With r2SCAN+rVV10, we obtain for monoclinic Al3SbSeS2 (space group Cm) (on the lattice of Al3AsSeS2) an average nearest-neighbor distance ⟨dNN⟩ of 2.341 angstrom and an average Sb-site bond length (4 nearest neighbors) of 2.772 angstrom.

Calculations on tetragonal Nb4Fe2NiPtSn4 (space group I-4) with r2SCAN yield an average volume per atom of 18.3 Å³ per atom.

Calculations on orthorhombic Sc3S (space group Cmcm) (-3% uniaxial strain along [010]) with r2SCAN yield a calculated VBM–CBM gap of 0.00 eV.

With LDA, we obtain for Ag12Zn3Sn (space group P4/mmm) (remark: doubtful: it includes the strain energy of another functional's geometry) an E_form of -0.02 eV per atom.